Relaxed structures from a DFT study of the reaction CO* → C* + O* on Mo(110) precovered with 6.2 I per nm²

They can include metastable forms and reference structures, such as a clean host or a free molecule. Learned potentials proposed many of the starting structures, and made any amorphous part.

A slab (I7Mo64), relaxed in rev-vdW-DF2 with the first 32 atoms held:
71
Lattice="10.9074 0 0 -3.6358 10.2836 0 0 0 22.5" pbc="T T F"
Mo 0 0 6
Mo 2.727 0 6
Mo 5.454 0 6
Mo 8.181 0 6
Mo -0.909 2.571 6
Mo 1.818 2.571 6
Mo 4.545 2.571 6
Mo 7.272 2.571 6
Mo -1.818 5.142 6
Mo 0.909 5.142 6
Mo 3.636 5.142 6
Mo 6.363 5.142 6
Mo -2.727 7.713 6
Mo 0 7.713 6
Mo 2.727 7.713 6
Mo 5.454 7.713 6
Mo 0.909 1.285 8.226
Mo 3.636 1.285 8.226
Mo 6.363 1.285 8.226
Mo 9.089 1.285 8.226
Mo 0 3.856 8.226
Mo 2.727 3.856 8.226
Mo 5.454 3.856 8.226
Mo 8.181 3.856 8.226
Mo -0.909 6.427 8.226
Mo 1.818 6.427 8.226
Mo 4.545 6.427 8.226
Mo 7.272 6.427 8.226
Mo -1.818 8.998 8.226
Mo 0.909 8.998 8.226
Mo 3.636 8.998 8.226
Mo 6.363 8.998 8.226
Mo 5.448 0.012 10.448
Mo 7.282 2.563 10.404
Mo 9.077 5.144 10.448
Mo 2.725 0.003 10.476
Mo 8.2 0.004 10.468
Mo 1.803 2.58 10.46
Mo 4.53 2.578 10.473
Mo 10.001 2.551 10.468
Mo 0.907 5.138 10.469
Mo 3.646 5.134 10.46
Mo 6.35 5.153 10.473
Mo 0.016 7.702 10.453
Mo 2.73 7.716 10.47
Mo 5.44 7.725 10.46
Mo 8.178 7.713 10.476
Mo -3.619 10.271 10.474
Mo 5.536 3.798 12.533
Mo 1.87 6.391 12.546
Mo 3.573 1.316 12.577
Mo 6.377 1.264 12.645
Mo 9.04 1.321 12.565
Mo -0.055 3.873 12.556
Mo 8.206 3.851 12.644
Mo 7.222 6.476 12.577
Mo -1.745 8.946 12.568
Mo 3.601 9.045 12.555
Mo -0.921 6.416 12.745
Mo 0.917 9.013 12.744
Mo 0.904 1.275 12.759
Mo 2.718 3.846 12.754
Mo 4.55 6.439 12.755
Mo 6.371 9.006 12.757
I 4.897 0.678 14.975
I 0.931 3.145 15.012
I 4.453 4.565 14.955
I 8.265 5.442 14.975
I 0.782 7.16 14.968
I 4.617 8.357 15.012
I -2.756 9.663 15.004
